* initially bare Cu(111), then modified (added I: 1.5 per nm²), recoil ejection of CuI from the surface, kick along the outward normal to the group CuI as a whole with ligands that it shared with its neighbours, which has 9 Cu-Cu and 2 I-Cu bonds to the surface and whose Cu lies 2.22 Å below the highest atom, 0.66 nm² cell at 0 K, one trajectory after a recoil of 5.343 eV: r2SCAN molecular dynamics maximum magnitude of the restoring force acting on the outgoing CuI 1.78 eV/Å, Δz of CuI at F_max 1.32 angstrom, off-normal angle of the CuI trajectory as it gets clear of the surface 15 deg, E_trans,∥(CuI) on clearing the surface 0.02 eV, rotation-vibration kinetic energy of the CuI fragment as it breaks free of the surface 0.47 eV, kinetic energy in the slab upon escape of the CuI species 0.21 eV